First-principles data

1. LiCaO [P4/nmm, #129]: r²SCAN lowest principal plasma energy 1.02 eV, intermediate-to-maximum principal plasma frequency ratio 1, flat-surface solar absorptance 55 %, daylight transmittance at a film thickness of 10 nm 82 %, −ε′/ε″ (633 nm) 0.00, R at 633 nm 38 %
2. TiW [Cmmm]: r²SCAN maximum local moment m_max 0.40 μB, magnetization 0.00 T, absolute spin polarisation at the Fermi level 0.00 %, energy of the lowest non-ferromagnetic order relative to the ferromagnetic state -12 meV per magnetic atom